Calculated properties

compound; symmetry; system; functional; calculated band gap [eV]
RhZnLaGe2(100); I-4m2, No. 119; 4.2 Å film; HSE06; 0.00
In4IrCa; Pmma, No. 51; -; HSE06; 0.00
AlMnTe4; P2/m, No. 10; nanosheet, 1 layer; HSE06; 0.00
CoMn3(0001); P63/mmc, No. 194; 3.9 Å film; HSE06; 0.00
NiAgIn2; Imm2; (010) surface, 10.8 Å film; PBEsol; 0.00
RuYO4; P21/c, No. 14; -; HSE06; 0.00
Sc2Ge; P4/nmm, No. 129; -; HSE03; 0.00
In6AsSb5(010); Amm2, No. 38; 8.9 Å film; HSE06; 0.00
TaRuCu3Pt; R3m; -; HSE06; 0.00
Mn2GeBr6; C2/m, No. 12; nanosheet, 1 layer; HSE06; 3.87
In3Ir2; -; (0001) slab, about 11 Å thick, with Zn for the outermost In; HISS; 0.00
Bi2Ba5O2(110); C2/m, No. 12; 10.3 Å film; HSE12; 1.04
Au6GeBi2; P-3m1; (0001) surface, 11.6 Å film; r²SCAN; 0.00
cadmium(II) oxide; -; (110) slab, about 11 Å thick, with Mg for the outermost Cd; HSE03; 1.72
calcium zirconium oxide(010); Cmcm, No. 63; 10.3 Å film; LDA; 2.00
PdTi2Si2(100); P4/mbm, No. 127; 9.3 Å film; HSE06; 0.00